First-principles data

Calculations on MoCl$_{5}$* → MoCl$_{4}$* + Cl* on Mo(110) precovered with 10.7 H/nm² (in-plane cell area 1.12 nm²) with harmonic transition-state theory on r²SCAN+rVV10//rev-vdW-DF2 (remark: the same calculation in rev-vdW-DF2 missed its lab check on clean surfaces' barriers; the layer rearranges into a higher form than its reference, and a lower one may exist; an adsorbed state may be short-lived; it may split as it lands; a ligand has nearly left the adsorbed molecule; the saddle has no imaginary mode on a rigid slab; may be too fast, as any rise to the separated fragments isn't counted) yield a log10 k$_{f}$(200 °C) in s⁻¹ of 12.0, a log10 k$_{f}$(300 °C) in s⁻¹ of 12.0 and a log10 k$_{f}$(400 °C) in s⁻¹ of 12.1.

With harmonic transition-state theory on r²SCAN+rVV10//rev-vdW-DF2, we obtain for breakdown of CH$_{3}$C(C)CHC(C)CH$_{3}$* into CH$_{3}$C(C)CH* and CH$_{3}$CC* on an Ru(0001) surface carrying a preadsorbed O layer of 9.8 atoms per nm² (in-plane cell area 1.02 nm²) (remark: the same calculation in rev-vdW-DF2 missed its lab check on clean surfaces' barriers; the barrier may be too high, as the path starts above the reactants' lowest state) a log10 k$_{f}$(200 °C) in s⁻¹ of -14.1, a log10 k$_{f}$(300 °C) in s⁻¹ of -9.4, a log10 k$_{f}$(400 °C) in s⁻¹ of -6.2 and a log₁₀(k_−1/s⁻¹), reverse step, per site with θ = 1 for each reacting adsorbate, T = 300 °C of -1.0.